DFT results

| Formula | Space group | Case | Theory | Remark | Energy of the highest-frequency phonon mode [meV] |
|---|---|---|---|---|---|
| Tc2Zr | P63/mmc, no. 194 | - | DFT (r2SCAN) | - | 35 |
| Al4HfC4 | P-3m1, no. 164 | - | PBEsol + spin-orbit coupling | - | 100 |
| thiospinel Ir2CuS4 | Fd-3m, no. 227 | - | DFT (r2SCAN) | - | 50 |
| L12 Sn3La | - | - | DFT (r2SCAN) | - | 18 |
| TiZrSbP | P63mc, no. 186 | - | PBEsol + spin-orbit coupling | - | 50 |
| Hf2N | P-3m1 | - | DFT (r2SCAN) | - | 65 |
| SnHf2C MAX phase | - | - | PBEsol + spin-orbit coupling | - | 77 |
| 1T-HfS2 | P-3m1 | electrons | PBEsol on HSE06 bands | The power factor isn't converged with the carriers' mesh of wavevectors | 40 |
| Zr3HfN | Pm-3m, no. 221 | - | PBEsol + spin-orbit coupling | - | 66 |
| HoNi4B | P6/mmm | - | DFT (r2SCAN) | - | 80 |
| SnPtSi | R-3m, no. 166 | - | PBEsol + spin-orbit coupling | - | 46 |
| Al9NiCa | P63/mmc, no. 194 | - | DFT (r2SCAN) | - | 45 |